{"formula": "ordered MgS0.2Te0.8", "sg": "R3m", "xc": "PET-OMat-S (machine-learned potential)", "lowest optical phonon at the zone centre (negative if imaginary) [cm⁻¹]": 25.36}